Formula  Symmetry  Theory  Remark  Total energy with respect to the P63mc structure [meV atom⁻¹]
InGeP  P3m1  BLYP  doubtful: it includes the strain energy of another functional's geometry  14.12